O_i near the m-HfO2(001)/a-SiO2 interface, 6.3 Å into the monoclinic HfO2 from interface 1, bonded to 3 Hf + 1 O at charge +2, bonded to 3 Hf at charge -2 / HSE06 (remark: one site in one model; this method missed its lab check) / defect level (+2/0) measured from the valence band edge of monoclinic HfO2 1.45 eV / thermodynamic transition level (+2/0) below the monoclinic HfO2 CBM 4.23 eV / ε(+2/0) − E_VBM, a-SiO2 2.02 eV / (+2/0) charge transition level below the CBM of amorphous SiO2 5.45 eV